DFT results

PBEsol + dilute-defect thermodynamics gives Zr4Al3 (P6/mmm) (0.2 at.% excess Al) (remark: the same calculation in r2SCAN missed its lab check on diffusion in compounds) a Q_eff for basal-plane diffusion via Al vacancies at 300 °C, E_f + E_m of 3.90 eV, an effective activation energy for diffusion in the basal plane via the Zr antisite-vacancy pair at 300 °C (formation + migration) of 6.79 eV and an effective activation energy for divacancy-mediated diffusion in the basal plane at 300 °C (formation + migration) of 5.78 eV.

rev-vdW-DF2//r²SCAN+rVV10 gives the reaction Ti(hfac)3* + F* → Ti vacancy + TiF(hfac)3(g) at a top Ti atom (originally bonded to 4 O and 2 F) on fluorinated anatase TiO2(101) at 10.3 F/nm² (1.16 nm² cell) (remark: not checked against measurements; a state may be metastable; crowded by its periodic images; the last uptake includes an O atom's return to its site) an etch product desorption energy of 1.79 eV.

r²SCAN+rVV10 gives a 2-atom Ir cluster on bare Si0.5Ge0.5(100), with buckled dimers (p(2×2)) (lowest form found, including any reaction with the surface) (remark: may include a change of the surface itself; an atom lies within the surface; it reacts with the surface, and a lower structure may well be missing) a minimum Ir–Ir distance within the cluster of 2.83 Å, a d_min(Si_surf) of 2.27 Å, a net atomic charge summed over the cluster, Bader method of -3.31 e, a net Hirshfeld spin moment of the cluster of 0.0 Bohr magnetons and an adhesion energy from a single-point free-cluster reference at the supported geometry (positive if bound) of 11.23 eV.

r2SCAN predicts that Ta2N (P-31m, No. 162) has an average Bader charge of Ta of 0.90 e and an average Bader charge of N of -1.81 e.

r2SCAN gives an In atom (bonded to 6 O; 2.70 Å from the defect) at interstitial H (charge +1; as a hydroxyl; nearest metals In at 2.7 Å, In at 2.7 Å, In at 2.9 Å, Ga at 2.9 Å and In at 3.0 Å) in amorphous In-Ga-O with In:Ga = 1:1 (remark: such values missed their lab check, which had only other elements; a learned potential made the glass) a ¹¹⁵In C_Q of 100 MHz and an electric field gradient asymmetry parameter of 0.84.

r2SCAN gives a defect pair of an interstitial hydrogen atom and a germanium substitutional on silicon in beta-Si3N4 (charge +1, C1 symmetry, local vibrational mode: the 3rd highest of 4, a bend or wag of H across its bond to N) a harmonic vibrational frequency of 1376 1/cm and a harmonic wavenumber after ¹⁴N → ¹⁵N isotope substitution at an N site 1.07 Å from the defect H atom of 1375 1/cm.

ωB97M-V//ωB97X-D3(BJ) predicts that the gas-phase abstraction Mo(PhEt)2 + H → Mo(cyclo[C(CH2CH2)CHCHCHCHCH])(PhEt) + H2 (PhEt: ethylbenzene) (remark: this method missed its lab check on transition metals' reaction enthalpies) has a molar reaction enthalpy Δ_rH at T = 298 K of -7.6 kJ mol⁻¹, a free enthalpy of reaction Δ_rG at 100 °C and 1 bar of -19.4 kJ mol⁻¹, a free enthalpy of reaction Δ_rG at 200 °C and 1 bar of -23.2 kJ mol⁻¹, a free enthalpy of reaction Δ_rG at 300 °C and 1 bar of -27.2 kJ mol⁻¹ and a free enthalpy of reaction Δ_rG at 400 °C and 1 bar of -31.3 kJ mol⁻¹.

r2SCAN gives substitutional Ta on the Ti site in amorphous Ti42C17N41 (mean over sites) (remark: a learned potential made the glass) a Bader effective charge of Ta, positive for electron loss of 2.18 e, a Bader volume of Ta of 11.1 Å^3, a m_Ta of 0.0 Bohr magnetons and a distance from Ta to its nearest neighbor of 2.01 Å.